First-principles data

DFT (PBE) run on CoPtAl2 (P4/mmm), -1% biaxial strain in the (001) plane finished: total magnetic moment per atom = 0.20 μB per atom
DFT-LDA run on Fe₃SSe₂ (P6₃/mmc, no. 194) finished: total magnetic moment per atom = 1.19 μB per atom